Calculated properties

crystal  symmetry  system  method  remark  result
Ba4Ta2O9  P63/m  Br substituting for O (4-fold site), 1 in 18  vdW-DF2  doubtful: differences from other cells or methods may come from unequal k-meshes, smearings or other settings  maximum local spin moment 0.551 Bohr magnetons
rhombohedral CeLuGa2O6  R32  -  DFT (r2SCAN)  -  maximum local spin moment 0.969 Bohr magnetons; median of the optical transition energies 9.325 eV